We ran r²SCAN+rVV10 on a surface W atom (bonded to 2 H and 10 W; level with the adsorbate-free surface's top heavy atom) beside reacted PH3 (split into HP (on W) and 2 × H (on W)) on pristine tungsten (110) substrate (coverage 0.88 per nm²) (remark: other products may be lower) and found that its d_min(W–H) is 1.92 Å, its longest W-H bond distance is 2.07 Å, its shortest W–W bond length is 2.68 Å and its upper end of the W–W bond-length range is 3.22 Å.